When rhombohedral Lu2InBiO6 in R3, No. 146 is calculated with r²SCAN+rVV10, the calculated band gap is 2.88 eV. When rhombohedral LiMn2IO6 in R3, No. 146 is calculated with HSE06, the volumetric mass density is 4.841 g/cm³, the mean distance to the closest neighbouring atom is 1.910 angstrom, the cell parameter a is 5.326 angstrom, the c lattice constant is 14.23 angstrom and the mean bond length between the Mn site and its 6 nearest neighbours is 2.059 angstrom. We ran r²SCAN+D3(BJ)-ATM on orthorhombic In3AlP3As in Amm2, No. 38 and found that its lowest optical-branch frequency at the BZ center (negative for an imaginary mode) is 53.14 cm-1, its relative permittivity εr (electronic contribution, averaged over directions) is 9.255 and its static refractive index n(0) averaged over directions is 3.042. We ran PBEsol on CuTaN2 in P4/mmm and found that its D(E) averaged from about 0.2 eV below to about 0.2 eV above EF is 0.412 states/eV per atom, its ⟨vF⟩ is 5.746 10⁵ m/s, its unscreened plasma energy averaged over polarisation directions is 6.693 eV, its in-plane Drude plasma frequency is 6.904 eV, its intraband plasma frequency ωp (E ∥ c) is 6.248 eV and its bulk resistivity × MFP, directional mean is 7.593 10⁻¹⁶ Ω m². We ran r²SCAN on Mg2PbSnSe4 in P2/m and found that its calculated band gap is 0.81 eV. When trigonal InGaPSb in P3m1, No. 156 ((0001) in-plane biaxial strain of -2%) is calculated with r²SCAN (remark: without LO-TO splitting), the highest Γ-point phonon frequency is 313 cm-1. When rhombohedral CdZnSe2 in R3m, No. 160 (under biaxial strain of +2% in the (0001) plane, other dimensions fixed) is calculated with PBEsol, the energy difference ΔE with respect to the unstrained lattice is 6.842 meV per atom and the avg. in-plane stress (+ = tension) is 2.345 GPa. We ran r²SCAN on tetragonal MgZn4Se5 in I-4, No. 82 and found that its CBM effective mass is 0.15 m0.